Calculated properties

amorphous SiO2 with a surface OH density of 4.1 nm⁻², band of the bend of CH bonded to two C and Hf (the 6th highest in wavenumber of 6 such; 3 modes per cell) at the reacting site before the step O-H* + (O)2Hf(C5H5)(NMe2)* → (O)3Hf(C5H5)* + HNMe2 (earlier: HfCp(NMe2)3 binds at O-H and loses NMe2 as HNMe2, then the grafted group loses NMe2 as HNMe2 to another O-H), simulation cell of 1.5 nm² / r²SCAN+rVV10 (remark: such values missed their lab check in r2SCAN+rVV10; one small patch, and a learned potential made the glass) / harmonic wavenumber (intensity-weighted mean): 825 cm-1 / harmonic wavenumber with D in place of H: 628 cm-1
Ru(0001), with a quarter layer of O in hcp hollows (2×2), band of the C-C stretch of CH bonded to two C and Ru (mixed with the bend of CH bonded to two C and Ru; skeletal bend at Ru bonded to two C and 9 Ru; the 4th highest in wavenumber of 4 such; one mode per cell) at the reacting site after the step RuCp2 → Ru(C5H5)* + C5H5*, 1.0 nm² cell / PBEsol (remark: such values missed their lab check in r2SCAN+rVV10; the product may have lower forms) / harmonic wavenumber: 991 cm-1
β-Si3N4(0001) with 6.0 OH/nm² and 6.0 NH/nm², band of the symmetric N-C stretch of CH3 bonded to N (3 modes per cell) at the reacting site after the step O-H* + Hf(NMe2)4 → O-Hf(NMe2)3* + HNMe2, simulation cell of 1.5 nm² / PBEsol (remark: such values missed their lab check in r2SCAN+rVV10; the product may have lower forms) / harmonic wavenumber (intensity-weighted mean): 950 cm-1
bare Ir(111), band of the symmetric C-H stretch of CH3 bonded to Ga (2 modes per cell) at the reacting site after the step GaMe3 → GaMe2* + Me*, 1.0 nm² cell / r²SCAN+rVV10 (remark: such values missed their lab check in r2SCAN+rVV10; the product may have lower forms) / harmonic wavenumber (intensity-weighted mean): 3006 cm-1 / anharmonic wavenumber (Morse estimate): 2876 cm-1 / harmonic wavenumber with D in place of H: 2152 cm-1
amorphous InGaZnO4 with a surface OH density of 6.9 nm⁻², gain peak (mostly the antisymmetric C-H stretch of CH2 bonded to C and O) in the infrared difference spectrum (after less before, reacting groups only, field normal to the surface, 20 cm-1 line width) of the step O-H* + Si(OEt)4 → O-Si(OEt)3* + EtOH, simulation cell of 1.2 nm² / r²SCAN+rVV10 (remark: such values missed their lab check in r2SCAN+rVV10; one small patch, and a learned potential made the glass; the product may have lower forms) / harmonic wavenumber: 3044 cm-1
HfO2 (space group Pca21), C on O's site next to Mg on Hf's site, charge +4, at a 4-fold site of O, C1 symmetry, local vibrational mode: the 2nd highest of 4 / RPBE at r²SCAN's lattice (remark: its lab check passed, but had no case like this) / harmonic wavenumber: 1344 cm-1
bare Mo(110), band of the antisymmetric C-H stretch of CH3 bonded to Si (2 modes per cell) at the reacting site after the step SiHMe3 → SiMe3* + H*, 1.1 nm² cell / r²SCAN+rVV10 (remark: such values missed their lab check in r2SCAN+rVV10; the product may have lower forms) / harmonic wavenumber (intensity-weighted mean): 3085 cm-1 / anharmonic wavenumber (Morse estimate): 2957 cm-1 / harmonic wavenumber with D in place of H: 2281 cm-1
bare Cu(100), band of the antisymmetric N-C stretch of CH3 bonded to N (mixed with the rock of CH3 bonded to N; one mode per cell) at the reacting site after the step SiMe3(NMe2) → SiMe3* + NMe2*, 1.0 nm² cell / rev-vdW-DF2 (remark: such values missed their lab check in r2SCAN+rVV10; the product may have lower forms) / harmonic wavenumber: 1108 cm-1
wurtzite aluminium nitride, substitutional O impurity at the N site neighboring a substitutional Si impurity at the Al site, charge 0, Cs symmetry, local vibrational mode: the highest of 2, mostly of atoms other than the defect's O and Si, in a phonon gap / PBEsol at r²SCAN's lattice (remark: its lab check passed, but had no case like this) / harmonic wavenumber: 601 cm-1
α-gallium(III) nitride, substitutional B impurity at the Ga site neighboring a Ga vacancy, charge -1, C1 symmetry, local vibrational mode: the 6th highest of 6 found about its light atoms, mostly of atoms other than the defect's B, in a phonon gap / r2SCAN (remark: its lab check passed, but had no case like this) / harmonic wavenumber: 359 cm-1 / harmonic wavenumber (¹⁰B in place of ¹¹B at the defect's B): 360 cm-1 / harmonic wavenumber (¹⁵N in place of ¹⁴N at an N 1.59 Å from the defect's B): 353 cm-1
monoclinic zirconium oxide (space group P21/c), substitutional Be impurity at the Zr site, charge -2, C1 symmetry, local vibrational mode: the 2nd highest of 2 / r2SCAN (remark: its lab check passed, but had no case like this; may lie within the host's longitudinal optical band) / harmonic wavenumber: 853 cm-1 / harmonic wavenumber (¹⁸O in place of ¹⁶O at an O 1.55 Å from the defect's Be): 839 cm-1
OH/H-terminated Si(100)-(2×1) (one of each per dimer, all OH on the same side of the dimer row), gain peak (mostly the Si-H stretch of SiH bonded to three Si) in the infrared difference spectrum (after less before, reacting groups only, field normal to the surface, 20 cm-1 line width) of the step O-H* + O-MoO2Cl* → (O)2MoO2* + HCl (earlier: MoO2Cl2 binds at O-H and loses Cl as HCl), simulation cell of 1.2 nm² / r²SCAN+rVV10 (remark: the product may have lower forms) / harmonic wavenumber: 2180 cm-1
clean, 2×1-reconstructed (001) face of germanium, band of the bend of SiH bonded to two Cl and Ge (the lower in wavenumber of 2 such; one mode per cell) at the reacting site after the step SiH2Cl2(g) → SiHCl2* + H* (at the two atoms of one dimer (bare Ge and bare Ge)), simulation cell of 2.6 nm² / PBEsol (remark: the product may have lower forms) / harmonic wavenumber: 696 cm-1
cubic indium(III) phosphide (space group F-43m), antisite P on the In sublattice, charge +1, Td symmetry, local vibrational mode: the highest of 4, mostly of atoms other than the defect's P, 2-fold degenerate, in a phonon gap / HSE06 at r²SCAN's lattice (remark: its lab check passed, but had no case like this; the structure changed as it relaxed; the cell may be too small) / harmonic wavenumber (64-site cell, one k-point): 286 cm-1